Simulation summary

B2H6 adsorbed on a bare AlN(10-10) slab, coverage 1.08 per nm², reacted: 1 of its B on 1 N, 1 of its B on 1 Al, rearranged, and in the adsorbate 1 B-H bond opened; HSE06-D3//r2SCAN+rVV10 (remark: not checked against measurements; other products may be lower); energy of reactive adsorption from the gas phase, negative for exothermic adsorption -2.68 eV